Computed values

formula	symmetry	case	functional	remark	result
orthorhombic Ta2PtPd	Cmmm	(001)-plane biaxial strain: +1%	PET-OMat-S (machine-learned potential)	without LO-TO splitting	highest zone-center phonon 182 cm-1
monoclinic Mg4NbPN6	Cm	-	r2SCAN	-	volume 12.0 Å³/atom
Y6WO12	R-3	-	B3LYP	-	calculated band gap 4.84 eV
CoNi3Mn2	P3m1	-	PBEsol	-	magnetic moment 0.53 μB/atom